Task: estimate the r²SCAN result for a (101)-oriented surface of dihafnium silicide (Hf₂Si) (space group I4/mcm).
Answer: work function Φ 3.4 eV

Task: estimate the r²SCAN result for a (101̄1)-oriented surface of CaMg₂F₆ (space group P3̄1m).
Answer: ionization potential (IP) 8.7 eV

Task: estimate the r²SCAN result for a (010)-oriented surface of Bi₂Ga₄O₉ (space group Pbam).
Answer: ionization potential (IP) 6.0 eV

Q: What does r2SCAN+rVV10 give for Cu₂AlBS₄ (space group I4̄)?
A: The net magnetization is 0.0 μ_B/atom.

Q: What does r²SCAN give for Cu₃TaTe₂Se₂ (space group Cmm2)?
A: The bulk modulus B is 36 GPa.

Q: What does HSEsol give for CdV2O6 (space group Pbcn)?
A: The net magnetization is 0.0 μ_B/atom.

Task: estimate the G₀W₀@r2SCAN result for Bi2Ge3S6 (space group R3m).
Answer: quasiparticle band narrowing at the Fermi energy (G₀W₀ on top of r²SCAN) -9 %, occupied bandwidth from G₀W₀ on top of r²SCAN 9.15 eV and G0W0 quasiparticle weight at the Fermi level (r2SCAN starting point) 0.701

Task: estimate the r²SCAN result for BaSrY₄O₈ (space group Pmc2₁).
Answer: phononic thermal conductivity κph parallel to the crystallographic a axis at 300 K from the BTE at the r2SCAN level 6.50 W/m·K, b-axis lattice thermal conductivity at 300 K from the Boltzmann transport equation with r2SCAN 2.28 W/m·K, lattice thermal conductivity κL in the c direction at 300 K from the phonon BTE with the r2SCAN functional 2.64 W/m·K, κ-weighted median phonon MFP (r2SCAN, BTE, 300 K) 23.3 nm, isotropic average of the lattice thermal conductivity tensor at 300 K without isotopic disorder (phonon Boltzmann equation, r2SCAN meta-GGA) 3.81 W/m·K and 4ph scattering rate Γ_4ph normalised by the total rate for heat-carrying modes at 300 K (BTE with r2SCAN force constants) 11.9 %

Task: estimate the Boltzmann transport at a constant relaxation time (r2SCAN's bands fitted to HSE06's, with spin-orbit coupling) result for Cu2MgGeTe4 (space group I-42m) (temperature: 300, bands: hse06, doping: 19).
Answer: n-type Seebeck coefficient S (10¹⁹ cm⁻³, 300 K, CRTA) -234 μV/K, conductivity effective mass m*c for 10¹⁹ cm⁻³ n-type doping at 300 K 0.34 m₀, Nv*K* (n-type, 10¹⁹ cm⁻³, 300 K) 2.3, n-type PF_max (300 K, τ = 10 fs) 5.6 μW/(cm K²), maximum n-type power factor along the best axis at 300 K (τ = 10 fs) 6.2 μW/(cm K²) and thermoelectric power factor (PF) anisotropy ratio, best/worst axis, with electron doping optimized for the best axis (T = 300 K) 1.4

Q: What does r²SCAN give for a (102)-oriented surface of Zn₃BeTe₄ (space group I4̄2m)?
A: The ionization potential (IP) is 5.5 eV.

Task: estimate the r2SCAN+rVV10 result for Y₄SbTe₃ (space group Pm3̄m).
Answer: theoretical energy band gap 0.0 eV

Task: estimate the r2SCAN+D4 result for LaV3O9 (space group P21/m).
Answer: net magnetization 0.0 μ_B/atom

Task: estimate the r²SCAN result for AgScSe₂ (space group P3m1).
Answer: shear modulus G 17 GPa and E 46 GPa

Task: estimate the isotropic Eliashberg theory in r2SCAN result for HfZr₇ (space group P6̄m2).
Answer: Tc (isotropic Migdal–Eliashberg) 0.9 K

Q: What does r2SCAN+rVV10 give for MgAg₆Sn (space group P4/mmm)?
A: The E_form is 0.0 eV per atom.

Q: What does r2SCAN+rVV10 give for As₄SeS₂ (space group R3̄m)?
A: The average volume per atom is 22 A^3/atom.

Task: estimate the r²SCAN result for Fe₃Pt₁₃ (space group Amm2).
Answer: ρ 18.80 g/cm³, energy above the convex hull of competing phases 97 meV per atom, crystal binding energy relative to isolated atoms 5.64 eV per atom and total density of states (TDOS) at EF 0.78 per eV per atom

Q: What does Boltzmann equation in r2SCAN+rVV10 give for CuIn₂PSe₂ (space group I4̄m2)?
A: The wave-like tunneling fraction of the lattice thermal conductivity at 300 K from r2SCAN with van der Waals corrections is 0.95 %, the κL,max/κL,min at 300 K (r2SCAN, BTE) is 1.35, the κ_lat along the lowest-conductivity axis (T = 300 K, BTE, r²SCAN) is 7.69 W/m·K, the r2SCAN+vdW average phonon linewidth-to-frequency ratio at 300 K is 2.8 % and the isotropic average of the lattice thermal conductivity tensor at 300 K (Boltzmann transport, r2SCAN meta-GGA) is 9.46 W/m·K.

Task: estimate the G0W0 with the Wannier-Mott model (from r2SCAN) result for YGaN₂ (space group Pmc2₁) (remark: with the binding by the Wannier-Mott model).
Answer: lowest zero-momentum exciton energy EX (G0W0/BSE) 2.39 eV

Q: What does r2SCAN+rVV10 give for a (112̄3)-oriented surface of Cd₄TeS₃ (space group R3m)?
A: The specific surface energy is 0.6 J/m^2.

Task: estimate the PBEsol result for Sc₂HfN₂ (space group R3̄m).
Answer: shear modulus G 48 GPa and E 130 GPa

Task: estimate the r²SCAN result for Ba₃Zr₂O₇ (space group I4/mmm).
Answer: largest principal value of the lattice thermal conductivity tensor at 300 K calculated with the r²SCAN functional 3.86 W/m·K

Task: estimate the HSE06 result for Ba₄P₂O (space group P2₁/c).
Answer: theoretical energy band gap 1.7 eV

Q: What does r²SCAN give for Ba₅AlI₄ (space group I4/m)?
A: The bulk modulus B is 19 GPa.

Q: What does r²SCAN give for YZr₄Ru₅ (space group P4/mmm)?
A: The ρ is 8.95 g/cm³, the energy above the convex hull of competing phases is -5 meV per atom, the crystal binding energy relative to isolated atoms is 6.50 eV per atom and the total density of states (TDOS) at EF is 0.26 per eV per atom.

Q: What does r²SCAN give for In₅Bi₃ (space group I4/mcm)?
A: The width of the energy window where the principal components of Re ε differ in sign is 0.00 eV, the C*ab is 2, the CIE L* is 92, the a* (CIE 1976 L*a*b*) is 0.00, the CIELAB b* is 2 and the lowest principal plasma energy is 3.11 eV.

Task: estimate the Boltzmann equation in r2SCAN+U result for GdTa₃O₉ (space group P2₁/m) (temperature: 300) (remark: without scattering by spins).
Answer: orientation-averaged phonon thermal conductivity at T = 300 K from r²SCAN+U Boltzmann transport calculations 6.81 W/m·K, lowest directional κL at 300 K (r²SCAN+U) 4.99 W/m·K and lattice thermal conductivity anisotropy κ_max/κ_min at 300 K (r2SCAN+U) 1.69

Task: estimate the Boltzmann equation in r2SCAN+U result for Ca2V3O8 (space group C2/m).
Answer: off-diagonal share of the phonon thermal conductivity at 300 K in an r2SCAN+U BTE calculation 10.10 % and mean relative phonon linewidth at 300 K (r2SCAN+U) 3.5 %

Q: What does HSEsol, of the electrons alone, at long wavelengths give for HgZn3Se4 (space group Pmn21)?
A: The linear birefringence is 0.033 and the index of refraction (n) is 2.595.

Task: estimate the r2SCANh result for Ti₂SnO₆ (space group P4̄2₁m).
Answer: average volume per atom 11 A^3/atom

Q: What does r²SCAN give for K₂SnBi (space group P2₁/m)?
A: The average volume per atom is 38 A^3/atom.

Task: estimate the the Boltzmann equation for a metal (on r2SCAN's electron-phonon coupling, with PBEsol's spin-orbit correction) result for Hf2PdSb3 (space group P-4m2).
Answer: electron mean free path λ at 300 K (r2SCAN, with any SOC correction) 5.4 nm, phonon-limited electrical resistivity at 300 K (r2SCAN, including any spin-orbit correction) 43.79 μΩ-cm, ρ(300 K) for 8 nm × 8 nm wire (r2SCAN, SOC-corrected where applicable) 53.6 μΩ-cm, τ_Drude (300 K, r2SCAN, SOC-corrected where applicable) 7.6 fs, maximum-to-minimum directional resistivity ratio 7.63 and lowest principal resistivity ρ_min at 300 K (phonon scattering only) 31.10 μΩ-cm